Simulation summary

Task: estimate the DFT-LDA result for CaGa3 in Pm-3m (compare: mixture).
Answer: volume in LDA 18.34 Å³ per atom and formation energy in LDA -0.362 eV per atom

Task: estimate the DFT-LDA result for Zr8P7 in Fm-3m (compare: mixture).
Answer: volume in LDA 18.40 Å³ per atom and formation energy in LDA -1.359 eV per atom

Q: What does DFT-LDA give for Zr3CuTe6 in P31m (compare: mixture)?
A: The volume in LDA is 25.80 Å³ per atom and the formation energy in LDA is -0.781 eV per atom.

Task: estimate the DFT-LDA result for TcAs in Pnma (compare: mixture).
Answer: volume in LDA 14.71 Å³ per atom and formation energy in LDA -0.244 eV per atom